Simulation summary

formula  system  method  remark  adsorbed-product state energy with respect to the isolated reactants [eV]
clean copper (111) surface  reaction SiH3(NSi2H6) → SiH3* + NSi2H6* at a full inhibitor layer of aniline (bound by aniline → C6H6N* + ½ H2; 5.4 per nm²), less one molecule per cell,, 1.48 nm² surface unit cell  rev-vdW-DF2//r²SCAN+rVV10  not checked against measurements; includes a rearrangement of the surface; other bonds change too; the inhibitors move aside, over an unknown barrier  0.35